optB88-vdW//rev-vdW-DF2 predicts that the reaction Si3H8* → SiH3SiHSiH3* + H* on Si-terminated TaSi2(10-12) precovered with 7.9 CH3O per nm² (1.53 nm² cell) (remark: the same calculation in rev-vdW-DF2 missed its lab check on clean surfaces' barriers; the layer has a lower arrangement that the search missed; the surface itself rearranges; counts from the reactant's rearranged layer; the top may be too high, as its layer is in a higher form than the reactant's; the search may have missed a lower arrangement of the layer; may include a further rebuilding of the surface; getting through the layer probably has a higher barrier; only an estimate, as no saddle converged; it binds differently on the clean surface; further bonds break past the saddle) has a coverage-induced shift of the transition-state energy from its clean-surface value, both relative to the gas phase of 1.95 eV.

optB88-vdW//rev-vdW-DF2 predicts that *CH3CH2OH → *CH3CHOH + *H on Mo(110) predosed with chlorine to 8.9 atoms nm⁻² (1.12 nm² surface supercell) (remark: the same calculation in rev-vdW-DF2 missed its lab check on clean surfaces' barriers; the layer rearranges into a higher form than its reference, and a lower one may exist; only an estimate, as no saddle converged; it binds differently on the clean surface) has a coverage-induced shift of the transition-state energy from its clean-surface value, both relative to the gas phase of 1.33 eV.

r²SCAN+rVV10//rev-vdW-DF2 predicts that the reaction Ru(EtCp)2* → Ru(cyclo[C(CHCH3)CHCHCHCH])(EtCp)* + H* on Al-terminated RuAl(100) precovered with 22.3 Ru per nm² (1.61 nm² surface supercell) (remark: the same calculation in rev-vdW-DF2 missed its lab check on clean surfaces' barriers; may include the slab's own magnetism; the search may have missed a lower arrangement of the layer; it binds differently on the clean surface) has a coverage-induced shift of the transition-state energy from its clean-surface value, both relative to the gas phase of -5.63 eV.

rev-vdW-DF2 gives H elimination from adsorbed Ru(dmbd)(CO)3, Ru(dmbd)(CO)3* → Ru(CH3C(CH)C(CH2)CH3)(CO)3* + H*, on Ru(0001) at a CO precoverage of 3.8 nm⁻² (1.59 nm² cell, dmbd: 2,3-dimethylbutadiene) (remark: this method missed its lab check on clean surfaces' barriers; the clean surface's value is doubtful) a coverage-induced shift of the transition-state energy from its clean-surface value, both relative to the gas phase of -0.05 eV.

rev-vdW-DF2 predicts that the reaction Ni(EtCp)2* → Ni(cyclo[C(CHCH3)CHCHCHCH])(EtCp)* + H* on Al/Ni-terminated NiAl(110) precovered with 21.9 Ni per nm² (1.64 nm² surface supercell) (remark: this method missed its lab check on clean surfaces' barriers; the program warned about an electronic state; it binds differently on the clean surface) has a coverage-induced shift of the transition-state energy from its clean-surface value, both relative to the gas phase of -1.60 eV.

optB88-vdW//rev-vdW-DF2 gives the reaction Sc(Me-amd)3* → Sc(Me-amd)2* + Me-amd* on Al/Sc-terminated Al3Sc(111) precovered with 6.9 H per nm² (2.03 nm² cell, Me-amd: N,N'-dimethylacetamidinate) (remark: the same calculation in rev-vdW-DF2 missed its lab check on clean surfaces' barriers; the layer rearranges into a higher form than its reference, and a lower one may exist; the search may have missed a lower arrangement of the layer; it binds differently on the clean surface) a coverage-induced shift of the transition-state energy from its clean-surface value, both relative to the gas phase of 0.71 eV.

r²SCAN+rVV10//rev-vdW-DF2 gives the reaction Ti(CH3)2Cp2* → Ti(CH3)Cp2* + CH3* on Si-terminated C54-TiSi2(111) precovered with 17.6 Ti per nm² (1.82 nm² surface supercell) (remark: the same calculation in rev-vdW-DF2 missed its lab check on clean surfaces' barriers; the program warned about an electronic state; a lower path, on which other bonds change too, may exist; only an estimate, as no saddle converged; it binds differently on the clean surface) a coverage-induced shift of the transition-state energy from its clean-surface value, both relative to the gas phase of -1.98 eV.

RPBE//rev-vdW-DF2 gives the reaction AlI* → Al* + I* on Al-terminated Al3Ta(110) precovered with 17.2 Al per nm² (1.4 nm² surface supercell) (remark: the surface itself rearranges; the clean surface's value is doubtful) a coverage-induced shift of the transition-state energy from its clean-surface value, both relative to the gas phase of 0.29 eV.

r²SCAN+rVV10//rev-vdW-DF2 predicts that the reaction Co(Me-amd)2* → Co(CH3NC(CH3)NCH2)(Me-amd)* + H* on Co/Si-terminated CoSi(100) precovered with 2.6 Me-amd per nm² (1.56 nm² cell, Me-amd: N,N'-dimethylacetamidinate) (remark: the same calculation in rev-vdW-DF2 missed its lab check on clean surfaces' barriers; the surface itself rearranges; the energy of spin polarization is rev-vdW-DF2's; the layer rearranges into a higher form than its reference, and a lower one may exist; the clean surface was searched harder than the layer; the slab's lower magnetic state isn't used; may be bound too weakly, as this method favours another spin; it binds differently on the clean surface) has a coverage-induced shift of the transition-state energy from its clean-surface value, both relative to the gas phase of 3.80 eV.

rev-vdW-DF2 gives the decomposition of HCHO* into HCO* and H* over Rh(111) with MeCp preadsorbed at 1.9 × 10¹⁴ cm⁻² (1.57 nm² surface supercell) (remark: this method missed its lab check on clean surfaces' barriers; the clean surface's cell may differ in width) a coverage-induced shift of the transition-state energy from its clean-surface value, both relative to the gas phase of -0.03 eV.

optB88-vdW//rev-vdW-DF2 gives the reaction Ni(iPr-dad)2* → Ni(iPr-dad)* + iPr-dad* on Ni/Si-terminated NiSi(111) precovered with 2.6 Si per nm² (1.54 nm² cell, iPr-dad: 1,4-diisopropyl-1,4-diazabutadiene) (remark: the same calculation in rev-vdW-DF2 missed its lab check on clean surfaces' barriers; the saddle has no imaginary mode on a rigid slab; the surface itself rearranges; the clean surface's value is doubtful; DFT didn't follow the whole path; it binds differently on the clean surface) a coverage-induced shift of the transition-state energy from its clean-surface value, both relative to the gas phase of 0.18 eV.

RPBE//rev-vdW-DF2 gives the decomposition of *Al(CH3)2Cl to *Al(CH3)Cl and *CH3 over Al-terminated θ-CuAl2(001) already covered by 8.2 Cl adatoms per nm² (1.46 nm² surface supercell) (remark: the surface itself rearranges; the layer rearranges into a higher form than its reference, and a lower one may exist; only an estimate, as no saddle converged; it binds differently on the clean surface) a coverage-induced shift of the transition-state energy from its clean-surface value, both relative to the gas phase of 3.66 eV.

r²SCAN+rVV10//rev-vdW-DF2 gives the reaction CH3CH2I* → C2H5* + I* on Ir(111) precovered with 1.9 hfac per nm² (1.61 nm² cell, hfac: hexafluoroacetylacetonate) (remark: the same calculation in rev-vdW-DF2 missed its lab check on clean surfaces' barriers; the clean surface's cell may differ in width; further bonds break past the saddle) a coverage-induced shift of the transition-state energy from its clean-surface value, both relative to the gas phase of -0.03 eV.

RPBE//rev-vdW-DF2 predicts that the dissociation of adsorbed SiH2Cl2 into adsorbed SiHCl2 and H on the Br-covered, Si-terminated Mo3Si(110) surface (7.4 Br nm⁻²) (1.35 nm² surface supercell) (remark: the saddle has no imaginary mode on a rigid slab; the layer rearranges into a higher form than its reference, and a lower one may exist; it binds differently on the clean surface) has a coverage-induced shift of the transition-state energy from its clean-surface value, both relative to the gas phase of 2.99 eV.

RPBE//rev-vdW-DF2 gives the reaction Pt(CH3)3(Cp)* → Pt(CH2)(CH3)2(Cp)* + H* on Si-terminated PtSi(011) (axes b < a < c) precovered with 5.7 Cl per nm² (1.58 nm² surface supercell) (remark: the surface itself rearranges; the layer rearranges into a higher form than its reference, and a lower one may exist; it binds differently on the clean surface) a coverage-induced shift of the transition-state energy from its clean-surface value, both relative to the gas phase of 2.71 eV.

rev-vdW-DF2 predicts that the dissociation of adsorbed SiHCl3 into adsorbed SiHCl2 and Cl on the F-covered, Si-terminated NbSi2(10-12) surface (11.7 F nm⁻²) (1.53 nm² surface supercell) (remark: this method missed its lab check on clean surfaces' barriers; the layer has a lower arrangement that the search missed; the barrier may be too high, as the path starts above the reactants' lowest state; the surface itself rearranges; counts from the reactant's rearranged layer; the top may be too high, as its layer is in a higher form than the reactant's; may include a further rebuilding of the surface; the clean surface's value is doubtful) has a coverage-induced shift of the transition-state energy from its clean-surface value, both relative to the gas phase of 1.55 eV.

r²SCAN+rVV10//rev-vdW-DF2 predicts that the SiCl3–Cl bond-breaking step SiCl4* → SiCl3* + Cl* on Si-terminated CoSi2(111) with 1.3 iPr-amd nm⁻² preadsorbed (1.49 nm² cell, iPr-amd: N,N'-diisopropylacetamidinate) (remark: the same calculation in rev-vdW-DF2 missed its lab check on clean surfaces' barriers; the saddle is mainly another motion than the bond's breaking; the clean surface's cell may differ in width) has a coverage-induced shift of the transition-state energy from its clean-surface value, both relative to the gas phase of -0.11 eV.

rev-vdW-DF2 gives *SiH4 + *F → *SiH3 + *HF on tetragonal WSi2(112), Si-terminated, with 16.9 F/nm² preadsorbed (1.24 nm² surface supercell) (remark: this method missed its lab check on clean surfaces' barriers; the layer has a lower arrangement that the search missed; the surface itself rearranges; the layer rearranges into a higher form than its reference, and a lower one may exist; may include a further rebuilding of the surface) a coverage-induced shift of the transition-state energy from its clean-surface value, both relative to the gas phase of 1.59 eV.

optB88-vdW//rev-vdW-DF2 gives Co(CO)3(NO)* → Co(CO)3* + NO* on the (110) face of CoAl, Al/Co-terminated, with 4.4 CH3 nm⁻² preadsorbed (0.91 nm² surface supercell) (remark: the same calculation in rev-vdW-DF2 missed its lab check on clean surfaces' barriers; the barrier may be too high, as the path starts above the reactants' lowest state; the saddle has no imaginary mode on a rigid slab; the layer rearranges into a higher form than its reference, and a lower one may exist; the clean surface's value is doubtful) a coverage-induced shift of the transition-state energy from its clean-surface value, both relative to the gas phase of 0.83 eV.

rev-vdW-DF2 gives the reaction MoF6* → MoF5* + F* on Si-terminated tetragonal MoSi2(112) precovered with 6.5 Cl per nm² (1.24 nm² cell) (remark: this method missed its lab check on clean surfaces' barriers; the surface itself rearranges; the layer rearranges into a higher form than its reference, and a lower one may exist; may include a further rebuilding of the surface; it binds differently on the clean surface; the clean surface's value is doubtful) a coverage-induced shift of the transition-state energy from its clean-surface value, both relative to the gas phase of 1.36 eV.

RPBE//rev-vdW-DF2 gives the reaction AlH3(N(CH3)3)* → AlH2(N(CH3)3)* + H* on Al/Rh-terminated RhAl(110) precovered with 15.8 Rh per nm² (1.01 nm² surface supercell) (remark: the clean surface's value is doubtful) a coverage-induced shift of the transition-state energy from its clean-surface value, both relative to the gas phase of -0.35 eV.

optB88-vdW//rev-vdW-DF2 predicts that the reaction HF* → F* + H* on Ru/Si-terminated CsCl-type RuSi(110) precovered with 14.4 F per nm² (0.97 nm² surface supercell) (remark: the same calculation in rev-vdW-DF2 missed its lab check on clean surfaces' barriers; the layer has a lower arrangement that the search missed; the surface itself rearranges; counts from the reactant's rearranged layer; the search may have missed a lower arrangement of the layer; may include a further rebuilding of the surface; the layer is metastable; it binds differently on the clean surface) has a coverage-induced shift of the transition-state energy from its clean-surface value, both relative to the gas phase of 0.90 eV.